Calculated properties

polar Pca2₁ phase of Hf₀.₅Zr₀.₅O₂ with 3.12 cat.% Sr and compensating vacancies on 1.56% of O sites, zero pressure, one Zr₁₆Hf₁₅SrO₆₃ SQS; DFT (LDA) (remark: not checked against measurements); a-axis length 5.207 Å; lattice parameter b 5.003 Å; c-axis length 5.038 Å
single Mo atom on freestanding graphene with a double vacancy, adsorption site, 70-atom periodic sheet; r²SCAN+rVV10; work function of the atom-bearing side 4.15 eV
hydroxylated rutile-SnO₂(110) carrying 4.7 terminal OH nm⁻² and 4.7 bridging OH nm⁻², reaction O-H* + SnI4 → O-SnI3* + HI (first ligand exchange), 1.29 nm² surface cell; RPBE//r²SCAN+rVV10 (remark: not checked against measurements; sensitive to the slab's thickness); precursor-state adsorption energy before reaction (negative = bound) 0.33 eV
In-Ga-Zn oxide (amorphous, 3:2:1 metal atomic ratio), O atom (bonded to 2 In and 1 Zn; 3.25 Å from the defect) at an O vacancy (charge 0; the missing O was bonded to 2 In and 2 Ga; nearest metals In at 2.1 Å, In at 2.1 Å, Ga at 2.1 Å, Ga at 2.4 Å and In at 3.5 Å); DFT (r2SCAN) (remark: not checked against measurements; a learned potential made the glass; with the core hole its sign may differ); initial-state chemical shift of the O 1s binding energy from its mean in the defect-free film -0.17 eV; initial-state ΔBE(O 1s) vs. the same atom without the defect -0.21 eV
InGaZnO₄ in P2/m, (Li_{Zn}–V_{In}) defect complex, cations ordered, In site, first shell of 6 O with mean distance 2.19 Å, m_tot = 3 μB at q = +1 and 2 μB at q = 0; DD-r²SCAN + one-dimensional multiphonon theory with HSE06 coupling (remark: the same atoms are lower as another defect; from an extrapolated curve; other routes probably dominate; such values missed their lab check badly, and real capture can be far faster); σ_n (direct multiphonon, 300 K, q = +1) 1.9e-21 cm²
OH-terminated α-cristobalite SiO₂(101) bearing 4.9 single Si–OH groups per square nanometer, surface O atom (bonded to Si, and to Hf of the adsorbate; 0.3 Å below the adsorbate-free surface's top heavy atom) beside the adsorbed product of the step O-Hf(C5H5)(NMe2)2* + MeOH → O-Hf(C5H5)(NMe2)(OMe)* + HNMe2 (earlier: HfCp(NMe2)3 binds at O-H and loses NMe2 as HNMe2), surface coverage 0.61 nm⁻²; r²SCAN ΔSCF on r²SCAN+rVV10 geometries (remark: its lab check passed, but had no case like this; the product may have lower forms); O 1s XPS binding energy referred to the vacuum level of the surface before adsorption and calibrated to a single measured peak 536.55 eV; ΔBE(O 1s) vs. the substrate peak -1.42 eV; O 1s initial-state shift vs. the substrate line -0.74 eV; final-state contribution to the O 1s core-level shift relative to the substrate peak -0.68 eV
diamond cubic Si, point defect Hᵢ, spin magnetic moments of 1 and 0 μB in charge states 0 and -1, respectively, metastable in charge state 0; HISS (remark: one charge is never the lowest (negative U); this method missed its lab check); acceptor ionization energy (0/-1) 0.69 eV; charge-state transition level (0/-1) under the CBM 0.73 eV [expt.: Si (Fd-3m): defect level above the valence band 0.48 eV (for H, acceptor level (0/-), interstitial atomic hydrogen), defect level below the conduction band 0.6 eV (for H, acceptor, tetrahedral interstitial site, capacitance transient)]
amorphous HfO₂ surface with an OH density of 6.7 nm⁻², tetrakis(dimethylamido)hafnium adsorbed on a full inhibitor layer of methanethiol (bound by MeSH + OH* → CH3S* + H2O; 3.3 per nm²), less one molecule per cell,, 1.19 nm² supercell; transition-state theory on rev-vdW-DF2//r²SCAN+rVV10 (remark: not checked against measurements; one patch of a glass that a learned potential made; with estimated vibrations); Arrhenius activation energy for molecular desorption (250 °C) 0.98 eV; log10 of the molecular desorption rate constant in s⁻¹ at 150 °C 7.3; log10 of the molecular desorption rate constant in s⁻¹ at 250 °C 9.6; log10 of the molecular desorption rate constant in s⁻¹ at 350 °C 11.1